{"compound": "bare Mo(110)", "system": "reaction MoO2Cl2 → MoO2Cl2* (between the inhibitors) at a full inhibitor layer of hexanethiol (bound by HexSH → C6H13S* + ½ H2; 5.9 per nm²), less one molecule per cell,, 1.54 nm² cell, gas at 10 Pa", "method": "transition-state theory on rev-vdW-DF2//r²SCAN+rVV10", "remark": "not checked against measurements; from a constrained structure, not a true saddle; the adsorbed precursor is ionized, so this holds only at about one per cell; the inhibitors move aside, over an unknown barrier; the reference layer relaxed to a lower form; the top may be a constrained point on the way into the layer; with estimated vibrations", "log10 of the first-order rate constant for reaction of the adsorbed species, in s⁻¹, at 400 °C": 6.4}
{"compound": "amorphous Si3N4 with 4.3×10¹⁴ cm⁻² NH2 and 4.3×10¹⁴ cm⁻² NH", "system": "reaction [C9H21NO3Si]H* + Hf(NMe2)4 → [C9H21NO3Si]Hf(NMe2)3* + HNMe2 (Hf(NMe2)4 = tetrakis(dimethylamido)hafnium) at a full inhibitor layer of (3-aminopropyl)triethoxysilane (bound by APTES → SiC9H22NO3* + H*; 1.7 per nm²), less one molecule per cell,, 1.16 nm² supercell, gas pressure 10 Pa", "method": "transition-state theory on HSE06-D3(BJ)//r²SCAN+rVV10", "remark": "not checked against measurements; its edge-sharing tetrahedra may be unusually reactive; one patch of a glass that a learned potential made; the slab has a lower form; with estimated vibrations", "log10 of the first-order rate constant for reaction of the adsorbed species, in s⁻¹, at 250 °C": -2.4}
{"compound": "pristine C54-TiSi2(001)", "system": "reaction Hf(NMe2)4 → C8H23HfN4* + H* (by C-H scission; Hf(NMe2)4 = tetrakis(dimethylamido)hafnium) at a full inhibitor layer of bis(dimethylamino)dimethylsilane (bound by SiMe2(NMe2)2 → SiC4H12N* + C2H6N*; 1.3 per nm²), 1.57 nm² supercell, gas pressure 10 Pa", "method": "transition-state theory on r²SCAN+rVV10", "remark": "not checked against measurements; the slab has a lower form; with estimated vibrations", "log10 of the first-order rate constant for reaction of the adsorbed species, in s⁻¹, at 250 °C": -5.9, "log10 of the reactive uptake coefficient at 250 °C": -19.5}
{"compound": "clean TiN(100)", "system": "reaction [C6H5O3P]H* + MoCl5 → [C6H5O3P]MoCl4* + HCl at a full inhibitor layer of phenylphosphonic acid (bound by PhPO3H2 → PC6H6O3* + ½ H2; 4.5 per nm²), 1.78 nm² supercell, gas pressure 10 Pa", "method": "transition-state theory on rev-vdW-DF2//r²SCAN+rVV10", "remark": "not checked against measurements; each molecule is taken to wait as the bound ion; from a constrained structure, not a true saddle; the adsorbed precursor is ionized, so this holds only at about one per cell; with estimated vibrations", "log10 of the first-order rate constant for reaction of the adsorbed species, in s⁻¹, at 400 °C": -15.8}